[PBEsol0] orthorhombic FeSi2, -1.5% biaxial strain in the (100) plane: computed energy gap = 2.37 eV; vs lab value: unstrained FeSi2 (β, Cmce): band gap = 0.85 eV (direct, approximate)
[LDA (VWN)] TiPdSi [P-62m]: computed energy gap = 0.00 eV
[r²SCAN-L] Hf2CN [#123]: volume per atom = 12.0 Å³ per atom
[PET-OMAD-S (machine-learned potential)] K2Pd [#191]: stiffness matrix element C44 = 3.19 GPa, Voigt-Reuss-Hill Poisson ratio ν_VRH = 0.337
[SevenNet-0 (machine-learned potential)] Mn3PbGe2 [#191]: E_f = 0.03 eV/atom
[HSE06 hybrid DFT] SrCa3Co2Ag2N2 [Fmmm]: E_f = -0.26 eV/atom
[PBEsol+DMFT] AgNi2VS4 [#111], +2% biaxial strain in the (001) plane, other dimensions held: maximum long-time d-shell magnetic moment in the paramagnetic phase = 0.442 μB, maximum instantaneous local moment of a d shell = 1.765 μB, quasiparticle mass renormalization = 1.939
[LAK] TiBi [#221] (remark: doubtful: it includes the strain energy of another functional's geometry): E_f = 0.32 eV/atom